Formula, Space group, Method, Result
elpasolite Cs2NaScF6, "Fm-3m, No. 225", DFT (PBEsol), formation energy from the elements -3.34 eV atom⁻¹
ordered Mg0.375Zn0.625Te, "Pm, No. 6", DFT (PBE), average distance from the Te site to its 4 nearest neighbors 2.736 Å